DFT results

Task: estimate the r²SCAN result for LaYIr2Zn (Pmmn) (2 + 2 superlattice).
Answer: mean bond length at the Y site for 15-fold coordination 3.303 Å